Calculated properties

r2SCAN+rVV10 predicts that the reaction O-H* + RuCp2 → O-Ru(C5H5)* + CpH (RuCp2 = bis(cyclopentadienyl)ruthenium) at a full inhibitor layer of (dimethylamino)trimethylsilane (bound by SiMe3(NMe2) + H* → SiC3H9* + C2H7N; 2.8 per nm²), less one molecule per cell, on a-SiO$_{2}$ with a surface OH coverage of 4.1 per nm² (1.45 nm² of surface per supercell) (remark: one patch of a glass that a learned potential made; the slab has a lower form) has a Bader charge on the reacting O atom in the transition state of -1.45 e, a Bader charge on the reacting H atom in the transition state of 0.42 e, a Bader charge on the reacting Ru atom in the transition state of 0.78 e and a Bader charge on the reacting C atom in the transition state of -0.18 e.
r2SCAN+rVV10 gives the reaction O-H* + GaMe3 → O-GaMe2* + CH4 (GaMe3 = trimethylgallium) at a full inhibitor layer of aniline (bound by aniline + OH* → C6H6N* + H2O; 4.5 per nm²), less one molecule per cell, on amorphous Al2O3 with 7.2 OH per nm² (1.11 nm² cell) (remark: one patch of a glass that a learned potential made; the slab has a lower form) a Bader charge on the reacting O atom in the transition state of -1.57 e, a Bader charge on the reacting H atom in the transition state of 0.43 e, a Bader charge on the reacting Ga atom in the transition state of 1.41 e and a Bader charge on the reacting C atom in the transition state of -0.48 e.